HfO$_2$/SiO$_2$/Si(110), interstitial H (charge -1; 0.3 Å into the amorphous HfO2 from the SiO2/HfO2 interface nearest the channel's lower face; nearest its centre are H at 0.0 Å, Hf at 1.8 Å and O at 2.3 Å) in a stack by PBEsol on HSE06 geometries (remark: atoms' shifts narrowly missed their lab check; one small model of the interface) → defect-induced initial-state O 1s CLS of a single atom at 2.9 Å from the centre of the defect -0.26 eV, defect-induced initial-state O 1s CLS of a single atom at 3.0 Å from the centre of the defect -0.20 eV, defect-induced initial-state O 1s CLS of a single atom at 3.1 Å from the centre of the defect -0.27 eV, defect-induced initial-state O 1s CLS of a single atom at 3.2 Å from the centre of the defect -0.27 eV, defect-induced initial-state Hf 4f CLS of a single atom at 3.3 Å from the centre of the defect -0.22 eV, defect-induced initial-state Si 2p CLS of a single atom at 3.3 Å from the centre of the defect -0.40 eV
m-HfO$_2$(001) on a-SiO$_2$, O atom (bonded to 1 Si at 1.58 Å and 1 Hf at 2.03 Å with an angle of 114°; 3.2 Å from the defect's centre; 0.3 Å into the amorphous SiO2 from the interface) at an O vacancy with 2 Al in place of 2 Hf beside it (charge 0; 1.3 Å into the monoclinic HfO2 from the interface) in a stack by PBEsol ΔSCF on HSE06 geometries (remark: atoms' shifts narrowly missed their lab check; one small model of the interface; includes this model's interface dipole) → O 1s XPS peak shift on the binding-energy scale, measured from the mean position inside the defect-free monoclinic-phase HfO$_2$ -0.03 eV, O 1s initial-state BE shift relative to the average for atoms inside pristine monoclinic HfO$_2$ -0.88 eV, O 1s final-state shift relative to the mean line of the defect-free monoclinic HfO$_2$ interior 0.85 eV
α-cristobalite SiO2(101) with 4.9 single silanols per nm², band of the skeletal bend at C bonded to O and Ru (mixed with the skeletal bend at Ru bonded to six C and O; the highest in wavenumber of 3 such; 2 modes per cell) at the reacting site after the step Ru(chd)(CO)3 → Ru(chd)(CO)2* + CO (chd = 1,3-cyclohexadiene), 1.6 nm² cell by r²SCAN+rVV10 (remark: such values missed their lab check in r2SCAN+rVV10; the product may have lower forms) → lowest harmonic frequency in the band 572 1/cm, harmonic frequency ω of the band's highest-frequency mode 583 1/cm
gaseous GaMe(hfac), name: (hexafluoroacetylacetonato)(methyl)gallium by binary-encounter-Bethe (BEB) theory on G0W0 levels//ωB97X-D3(BJ) (remark: this method missed its lab check) → maximum total EI cross section 24.2 Å²